First-principles data

Interstitial F in Ta2N (space group P-31m) (under 1 bar of F2, if no compound forms) was studied in r²SCAN+rVV10 on rescaled r²SCAN geometries (remark: not checked against measurements), where its log₁₀ solubility of F (F/host atomic ratio) at 800 °C equals -2.6.
Interstitial F in Mo3Si (space group Pm-3n) (under 1 bar each of HF and H2, if no compound forms) was studied in r²SCAN+rVV10 on rescaled r²SCAN geometries (remark: not checked against measurements), where its log₁₀ solubility of F (F/host atomic ratio) at 100 °C equals -67.6, its log₁₀ solubility of F (F/host atomic ratio) at 400 °C equals -39.4 and its log₁₀ solubility of F (F/host atomic ratio) at 800 °C equals -26.1.
F_i in cubic ScAl (space group Pm-3m) (in 1 bar HF + 1 bar H2, provided no compound precipitates) was studied in r²SCAN+rVV10 on rescaled r²SCAN geometries (remark: not checked against measurements; beyond the dilute limit, so only a formal value), where its log₁₀ solubility of F (F/host atomic ratio) at 100 °C equals 2.4, its log₁₀ solubility of F (F/host atomic ratio) at 400 °C equals -0.4 and its log₁₀ solubility of F (F/host atomic ratio) at 800 °C equals -1.5.
F_i in cubic Ir (space group Fm-3m) (in 1 bar HF + 1 bar H2, provided no compound precipitates) was studied in r²SCAN+rVV10 on rescaled r²SCAN geometries (remark: not checked against measurements), where its log₁₀ solubility of F (F/host atomic ratio) at 100 °C equals -97.5, its log₁₀ solubility of F (F/host atomic ratio) at 400 °C equals -56.2 and its log₁₀ solubility of F (F/host atomic ratio) at 800 °C equals -36.9.
Within r²SCAN+rVV10 on rescaled r²SCAN geometries, F trapped at a vacancy in cubic Ta (space group Im-3m) (vacancies in thermal equilibrium, HF and H2 partial pressures of 1 bar each, neglecting compound formation) (remark: not checked against measurements) is found to have a log₁₀ solubility of F (F/host atomic ratio) at 100 °C of -31.8, a log₁₀ solubility of F (F/host atomic ratio) at 400 °C of -19.2 and a log₁₀ solubility of F (F/host atomic ratio) at 800 °C of -13.2.
Within RPBE on rescaled r²SCAN geometries, F_i in cubic W (space group Im-3m) (in 1 bar HF + 1 bar H2, provided no compound precipitates) (remark: not checked against measurements) is found to have a log₁₀ solubility of F (F/host atomic ratio) at 100 °C of -85.0, a log₁₀ solubility of F (F/host atomic ratio) at 400 °C of -49.1 and a log₁₀ solubility of F (F/host atomic ratio) at 800 °C of -32.3.
F_i in tetragonal Ru2Al3 (space group I4/mmm) (F2 partial pressure of 1 bar, provided no compound precipitates) was studied in PBEsol on rescaled r²SCAN geometries (remark: not checked against measurements; beyond the dilute limit, so only a formal value), where its log₁₀ solubility of F (F/host atomic ratio) at 100 °C equals -1.4.